ωB97M-V//ωB97X-D3(BJ) run on dissociative electron capture by gaseous CFCl2 to give CCl2⁻ and atomic fluorine (remark: not checked against measurements) finished: thermochemical threshold at 0 K = 2.62 eV
HSE06 (relaxed in HSE06) + transition-state theory with r²SCAN prefactors run on interstitial H in amorphous In-Ga-Zn oxide (In:Ga:Zn = 4:1:1), 174-atom sample no. 1 (remark: a learned potential made the glass; the activation energy is too high, to judge by measurements) finished: log₁₀(D / cm² s⁻¹) in charge state +1 at 100 °C = -21.9, log₁₀(D / cm² s⁻¹) in charge state +1 at 200 °C = -17.5, log₁₀(D / cm² s⁻¹) in charge state +1 at 300 °C = -14.6, log₁₀(D / cm² s⁻¹) in charge state +1 at 400 °C = -12.6
transition-state theory on r²SCAN+rVV10 run on amorphous Si36N22C28H54 (SiCN:H, [H] = 39 at.%), reaction Si-CH3 + HBr → Si-Br + CH4 of one molecule with one Si-CH3 bond, scission of a representative 1.86 Å bond, with 2 N and 2 C around the attacked silicon and 3 H and 1 Si around the leaving carbon, whose other bonds lie 110°, 111° and 112° from it (remark: not checked against measurements; the glass is a bond-switching model; no tunnelling or back reaction) finished: log10 of the pre-exponential factor in s⁻¹ at 900 °C, including the zero-point contribution = 13.3
rev-vdW-DF2 run on reaction Mo(Cp)* → Mo* + (Cp)* on Mo(110) precovered with 10.7 O per nm², surface cell area 1.12 nm² (remark: this method missed its lab check on clean surfaces' barriers; the layer rearranges into a higher form than its reference, and a lower one may exist; the layer has a lower arrangement that the search missed; the saddle has no imaginary mode on a rigid slab; DFT didn't follow the whole path) finished: reverse reaction barrier with respect to separately adsorbed products = 1.72 eV
rev-vdW-DF2 run on cyclo[CH2CH2CH2CH2CH2]* on Rh(211) (remark: this method missed its lab check) finished: energy of adsorption (negative = exothermic) = -0.70 eV, formation energy with CH4(g) and H2(g) as reference states = 2.76 eV
RPBE//rev-vdW-DF2 run on Ni(CH3N(CH2)CH2CH2N(CH3)CH3)Cl2 adsorbed on Ni/Si-terminated NiSi(111) (remark: the same calculation in rev-vdW-DF2 missed its lab check; some starts fell apart, so it may be short-lived) finished: reaction energy of formation from solid nickel and the gases CH4, NH3, HCl and H2 = 5.60 eV
HSE06 run on zinc-blende Si0.5Ge0.5 [F-43m], silicon vacancy defect complexed with boron replacing germanium, an ordered alloy, charge 0, spin 1/2, about Cs symmetry, nucleus: Si with 4 Ge at 2.40 to 2.41 Å, 6.06 Å from the atom with the most spin (remark: the isotropic part lacks core polarization) finished: ²⁹Si Fermi contact term = -12.4 MHz, anisotropic ²⁹Si hyperfine constant b (A∥ = a + 2b) = -1.82 MHz
LC-ωPBE-D3(BJ)/SMD//B3LYP-D4 run on splitting of Si(OSiH3)(OH)2-OSiH3 (model cluster for SiO2) at its Si–O bond by the OH⁻ anion together with the N(CH3)4⁺ cation in aqueous medium, microsolvated by 3 additional H2O, c(preassociated etchant) = 1 mol/L, associative path (remark: this method missed its lab check) finished: ΔG of the reactant complex vs. separated reactants (25 °C) = -24.9 kJ mol⁻¹, free energy of TS1 (Si–O formation with H transfer) relative to the isolated reactants at 25 °C = 37.5 kJ mol⁻¹, ΔG of the adduct intermediate with respect to the separate reactants at 25 °C = 2.2 kJ mol⁻¹, Gibbs energy of the Si–O cleavage transition state (TS2) at 25 °C measured from the reactants at infinite separation = 27.6 kJ mol⁻¹, ΔG(separated reactants → product complex) at 25 °C = -18.7 kJ mol⁻¹